Simulation summary

## tetragonal HfO₂ (P42/nmc) whose cation sites are 12.5% Al and 6.25% Ce and whose O sites are 3.12% vacant for charge compensation, relaxed lattice parameters and positions (zero stress), one Hf₂₆Al₄Ce₂O₆₂ SQS, no configurational averaging
HSE06 on r2SCAN+rVV10 geometries results
remark: not checked against measurements; the tetragonal cell is distorted, and is tetragonal only on average
HOMO offset relative to the polar orthorhombic Pca2_1 phase, with levels aligned at the anions: -0.05 eV
conduction band edge relative to that of the polar Pca21 phase, with levels aligned at the anions: 0.36 eV